DFT results

Be1 Cl3 Rb1 (space group Cmc2<sub>1</sub>), +2.4% uniaxial deformation along [001] by PET-OMat-S (machine-learned potential) → strain energy 1.284 meV per atom, applied uniaxial stress (σ > 0 for tension) 0.580 GPa
Cu2 Ge1 S2 Te1 (space group Imm2), [010] axis strained by +2%, remaining dimensions unchanged by r²SCAN-L → strain energy 2.216 meV per atom, applied uniaxial stress (σ > 0 for tension) 2.119 GPa
wurtzite CdTe (space group P63mc), -0.75% biaxial strain in the (11-20) plane by PET-OMat-S (machine-learned potential) → strain energy 0.658 meV per atom, direction-averaged in-plane stress σ<sub>ip</sub> (positive for tension) -0.392 GPa
As1 Bi2 In4 P1 (space group I-4), (001) biaxial strain, ε<sub>∥</sub> = +1.5%, ε<sub>⊥</sub> = 0 by r2SCAN → strain energy 4.578 meV per atom, direction-averaged in-plane stress σ<sub>ip</sub> (positive for tension) 1.463 GPa
MgPb3Sn2Se6 (space group P3m1), +1.8% shear strain between [11-20] and [1-100] by N12 → strain energy 0.675 meV per atom, shearing stress (τ) 0.455 GPa
As1 Cl1 Se1 (space group P3m1), ε<sub>biax</sub> = -1.5% in the (0001) plane by r²SCAN+D3(BJ) → strain energy 3.720 meV per atom, direction-averaged in-plane stress σ<sub>ip</sub> (positive for tension) -1.705 GPa
YInO3 (space group Pnma), +3% biaxial strain in the (001) plane, other dimensions held by r²SCAN+D3(BJ)-ATM → strain energy 26.52 meV per atom, direction-averaged in-plane stress σ<sub>ip</sub> (positive for tension) 10.26 GPa
LiNbO3-type zinc metatitanate, -3% uniaxial deformation along [0001] by PBEsol → strain energy 5.793 meV per atom, applied uniaxial stress (σ > 0 for tension) -6.057 GPa
Al3 In1 N4 (space group Amm2), ε<sub>biax</sub> = +3% in the (001) plane by PBEsol → strain energy 13.53 meV per atom, direction-averaged in-plane stress σ<sub>ip</sub> (positive for tension) 6.034 GPa
Cd2 Hg2 S2 Se1 Te1 (space group Pm), -1% uniaxial deformation along [010] by PBEsol → strain energy 0.388 meV per atom, applied uniaxial stress (σ > 0 for tension) -0.442 GPa
Al1 Fe1 Ni1 Ti1 (space group F-43m), (001) biaxial strain, ε<sub>∥</sub> = +4.5%, ε<sub>⊥</sub> = 0 by EAM (force field) → strain energy 32.07 meV per atom, direction-averaged in-plane stress σ<sub>ip</sub> (positive for tension) 7.204 GPa
C4 Nb1 Si2 Ta1 (space group P3m1), ε<sub>biax</sub> = -1.5% in the (10-10) plane by PET-OMat-S (machine-learned potential) → strain energy 6.763 meV per atom, direction-averaged in-plane stress σ<sub>ip</sub> (positive for tension) -5.968 GPa
In2 Pb1 Rb2 Sn1 (space group P4mm), +3.6% shear deformation between [001] and [110] by HISS → strain energy 0.865 meV per atom, shearing stress (τ) 0.233 GPa
Bi1 F12 Mg1 Sb1 (space group P1), (001) biaxial strain, ε<sub>∥</sub> = +3%, ε<sub>⊥</sub> = 0 by PET-OMat-S+D3(BJ) (machine-learned potential) → strain energy 4.323 meV per atom, direction-averaged in-plane stress σ<sub>ip</sub> (positive for tension) 1.509 GPa
α-silicon nitride, (11-20) biaxial strain, ε<sub>∥</sub> = +4.5%, ε<sub>⊥</sub> = 0 by PET-OMat-S (machine-learned potential) → strain energy 66.29 meV per atom, direction-averaged in-plane stress σ<sub>ip</sub> (positive for tension) 20.30 GPa
tetragonal lead titanate, ε<sub>biax</sub> = +3% in the (100) plane by r2SCAN → strain energy 9.049 meV per atom, direction-averaged in-plane stress σ<sub>ip</sub> (positive for tension) 3.439 GPa